Calculated properties

* CuAg₇ (R3̄m, No. 166): DFT (r2SCAN) nearest neighbours (Cu–Ag) 2.67 Å, nearest neighbours (Ag–Ag) 2.88 Å
* NaCuPO₄ (P2₁/c, No. 14): DFT (r2SCAN) nearest neighbours (P–O) 1.53 Å, nearest neighbours (Cu–O) 1.91 Å, nearest neighbours (Na–O) 2.32 Å
* AgIn₆Sn₃ (P2₁/m, No. 11): DFT (r2SCAN) nearest neighbours (Ag–In) 2.84 Å, nearest neighbours (In–Sn) 2.98 Å, nearest neighbours (Sn–Sn) 3.05 Å
* C₁₉H₁₄FNO₂ (P1̄, No. 2): r2SCAN+rVV10 nearest neighbours (C–H) 1.08 Å, nearest neighbours (C–O) 1.21 Å, nearest neighbours (C–F) 1.35 Å, nearest neighbours (C–C) 1.38 Å, nearest neighbours (C–N) 1.38 Å
* Ba3Ga2Ge2 (Immm): DFT (r2SCAN) nearest neighbours (Ga–Ga) 2.47 Å, nearest neighbours (Ga–Ge) 2.59 Å, nearest neighbours (Ba–Ga) 3.48 Å, nearest neighbours (Ba–Ge) 3.48 Å
* Cs3Pu3SbSe8 (R-3m): r2SCAN+rVV10 nearest neighbours (Sb–Se) 2.88 Å, nearest neighbours (Pu–Se) 2.89 Å, nearest neighbours (Cs–Se) 3.58 Å
* CuAu₃Zn₈ (Fmmm, No. 69): DFT (r2SCAN) nearest neighbours (Cu–Zn) 2.52 Å, nearest neighbours (Au–Zn) 2.61 Å
* Ra2Cr2OSe2F2 (I4/mmm): DFT (r2SCAN) nearest neighbours (Cr–O) 2.11 Å, nearest neighbours (Ra–F) 2.70 Å, nearest neighbours (Cr–Se) 2.76 Å
* Cs₃Mo₆O₂(PO₄)₂(P₂O₇)₄ (P1̄, No. 2): r2SCAN+U nearest neighbours (P–O) 1.50 Å, nearest neighbours (Mo–O) 1.85 Å, nearest neighbours (Cs–O) 2.97 Å
* YAg₂Zn₄ (I4/mmm, No. 139): DFT (r2SCAN) nearest neighbours (Zn–Zn) 2.52 Å, nearest neighbours (Ag–Ag) 2.68 Å, nearest neighbours (Y–Zn) 2.95 Å
* ScInIrO₆ (P3̄1c, No. 163): DFT (r2SCAN) nearest neighbours (Ir–O) 1.93 Å, nearest neighbours (Sc–O) 2.08 Å, nearest neighbours (In–O) 2.19 Å
* SrCa₄Rh₂ (Ima2, No. 46): DFT (r2SCAN) nearest neighbours (Ca–Rh) 2.74 Å, nearest neighbours (Sr–Rh) 3.03 Å
* LaZnCl₅ (C2/c, No. 15): r2SCAN+rVV10 nearest neighbours (Zn–Cl) 2.26 Å, nearest neighbours (La–Cl) 2.77 Å
* Ag₄MgMo₂Te₈O₂₄ (P1, No. 1): r2SCAN+U nearest neighbours (Mo–O) 1.71 Å, nearest neighbours (Te–O) 1.84 Å, nearest neighbours (Mg–O) 2.06 Å, nearest neighbours (Ag–O) 2.21 Å
* Na2AgPaCl8 (P2/m): r2SCAN+rVV10 nearest neighbours (Ag–Cl) 2.42 Å, nearest neighbours (Pa–Cl) 2.55 Å, nearest neighbours (Na–Cl) 2.65 Å
* CsCu₂F₄ (C2/c, No. 15): r2SCAN+U nearest neighbours (Cu–F) 1.89 Å, nearest neighbours (Cs–F) 2.96 Å